Crystal  Space group  Case  Method  Result
CdSnO2  P4mm  -  r2SCAN+rVV10  average volume per atom 16.6 Å³/atom
RhCo  P-6m2  +3% biaxial strain in the (0001) plane  PBE  near-Fermi-level density of states (DOS, window half-width ≈ 0.2 eV) 1.201 states/eV per atom; average v_F 3.299 10⁵ m/s; spin polarization near E_F -5.93 %; highest spin magnetic moment among all atomic sites 1.937 μ_B
La2CrNiO6  Fm-3m  -  r²SCAN  density 7.009 g/cc; average nearest-neighbour interatomic distance 2.075 Å; lattice constant a 7.715 Å; ⟨d⟩ from the Cr site to its 6 NNs 1.906 Å
Ag3Zn3Ge2  Pmm2  -  r2SCAN+D3(BJ)-ATM  average volume per atom 16.3 Å³/atom